Calculated properties

rutile SnO2 (space group P4_2/mnm, no. 136), Tc on the Sn site, charge-state-specific ground-state geometry / HSE06 (remark: not checked against measurements) / relaxation volume ΔV_rel of the +2 charge state, Fermi energy at the valence band edge: -5.6 Å3 / relaxation volume at charge +2, Fermi level at the bottom of the conduction band: 12.1 Å3
reaction H2* → 2 H* on Si-terminated IrSi(011) (axes b < a < c) precovered with 15.3 Si per nm², in-plane cell area 1.57 nm² / harmonic transition-state theory on RPBE//rev-vdW-DF2 (remark: the layer is metastable) / log10 of the reactive sticking probability at 300 °C: -7.7